ordered ZnSn0.5Si0.5As2 (No. 121), (101) facet, top layer a half layer of Sn, then As
functional: r2SCAN
scalar surface stress ½ Tr f (positive if tensile): 2.0 N/m

Ru2Sr3O7 (No. 68), (010) facet, top layer O, then Sr
functional: r2SCAN
scalar surface stress ½ Tr f (positive if tensile): 1.6 N/m

L12 Pt3Y (No. 221), (111) facet, top layer Pt3Y, then Pt3Y
functional: r2SCAN
scalar surface stress ½ Tr f (positive if tensile): 2.7 N/m

FeSr2O3Br (No. 129), (001) facet, top layer Br, then Sr
functional: r²SCAN+U+rVV10
scalar surface stress ½ Tr f (positive if tensile): 0.5 N/m

IrRh3Sr2 (No. 166), (0001) facet, top layer a half layer of Ir, then Sr
functional: r2SCAN
scalar surface stress ½ Tr f (positive if tensile): 1.8 N/m

LaSb2 (Cmce), (101) surface, ending in La over Sb
functional: r²SCAN+rVV10
scalar surface stress ½ Tr f (positive if tensile): 0.9 N/m

RbNTeO3F4 (No. 2), (010) facet, top layer F, then F and O
functional: r2SCAN
scalar surface stress ½ Tr f (positive if tensile): -0.1 N/m

BaSr2AlO4F (I4/mcm), (112) surface, ending in half a plane of Ba2Sr2O2 over 2 O
functional: r2SCAN
scalar surface stress ½ Tr f (positive if tensile): 0.1 N/m

Ba3CaNb2O9 (P-3m1), (0001) surface, ending in half a plane of Ca over Ba
functional: r2SCAN
scalar surface stress ½ Tr f (positive if tensile): 0.2 N/m

Sc2Pt3Si2 (Pbam), (010) surface, ending in Sc over Si
functional: r2SCAN
scalar surface stress ½ Tr f (positive if tensile): 1.0 N/m

InPt2Y2 (No. 127), (201) facet, top layer Pt, then Y
functional: r2SCAN
scalar surface stress ½ Tr f (positive if tensile): 1.0 N/m

AlRh2Sc (No. 225), (100) facet, top layer a half layer of Rh, then ScAl
functional: r2SCAN
scalar surface stress ½ Tr f (positive if tensile): 2.0 N/m